DFT results

At the r2SCAN level, Cu17AlP9 (Pmm2) shows a volume per atom of 14 Å^3/atom.

According to r2SCAN, Rb4Hf2B7N7F12 (P-3) has a volume per atom of 15 Å^3/atom.

At the r2SCAN level, ordered Cs0.5Rb0.5SnI3 (Pmc2_1) shows a volume per atom of 47 Å^3/atom.

At the r2SCAN+rVV10 level, N3S3F3 (R-3) shows a volume per atom of 15 Å^3/atom.